First-principles data

r2SCAN predicts that tetragonal BaCaMg2Rh (P4/mmm) has a normalized volume derivative of the magnetic moment, (V/M)(dM/dV) of -0.42 and an inverse volume compressibility of 36.3 GPa.
r2SCAN gives rhombohedral Mg4IrPt2 (R-3m) an Ir 5d partial density of states at the Fermi level per eV per Ir atom of 0.47 and a Pt 5d partial density of states at the Fermi level per eV per Pt atom of 0.085.
r2SCAN predicts that hexagonal ScAgAl (P-6m2) has a Sc 3d PDOS per atom integrated over occupied states of 1.8, an occupied Sc 3d band centre relative to E_F of -1.67 eV, an Ag 4d PDOS per atom integrated over occupied states of 9.7, an occupied Ag 4d band centre relative to E_F of -5.44 eV, an Al 3p PDOS per atom integrated over occupied states of 2.7 and an occupied Al 3p band centre relative to E_F of -2.42 eV.
r2SCAN shifted to the HSE06 gap gives Hf2ON2 (P1) a photon energy hν at the 1 per micron onset of direct absorption of 3.73 eV, a calculated offset of the absorption onset above the band gap of 0.57 eV, a photon energy hν at the 10 per micron onset of direct absorption of 4.26 eV, a coefficient of direct absorption for 589 nm light of 0.00 per μm and an ideal solar conversion efficiency of a 0.5 micron thick PV cell without phonon-assisted absorption of 1.0 %.
r2SCAN+rVV10 predicts that trigonal FrBiCdCl6 (P312) has a volume per atom of 36 A^3/atom.
r2SCAN predicts that monoclinic La5CoAg (C2/c) has an Ag 4d PDOS per atom integrated over occupied states of 9.7 and an occupied Ag 4d band centre relative to E_F of -4.88 eV.
r2SCAN+rVV10 gives monoclinic Ta2Se9 (C2/c) a hole effective mass at 14° from the normal to the bc plane of 1.3 m₀, a hole band mass in a direction inclined at 14° to [001] of 5.6 m₀ and an effective mass of holes in the b direction of 6.9 m₀.
r2SCAN predicts that hexagonal SrIn2 (P63/mmc) (remark: metallic, and in good metals electrons carry most of the heat) has an electronic thermal conductivity from the Wiedemann–Franz law at 300 K of 17 W/m·K, a bulk-to-shear modulus ratio of 1.25, a longitudinal sound velocity v_L of 3.72 km s⁻¹, a shear-wave speed c_s of 2.32 km s⁻¹, a mean acoustic wave velocity of 2.55 km s⁻¹, a θ_Debye of 245 K and a minimum lattice contribution to the thermal conductivity of 0.48 W/m·K.